Calculated properties

Crystal  Symmetry  Theory  Pressure coefficient of the band gap dE_g/dP [meV/GPa]  Theoretical band-gap deformation potential dE_g/d ln V [eV]  Theoretical hydrostatic deformation potential of the lowest direct gap (dE/d ln V) [eV]  d ln M/d ln V  Bulk modulus (K) [GPa]
CuMn2(AsO4)2  P-1  r2SCAN+U  -39.7  2.32  2.24  0.07  58.3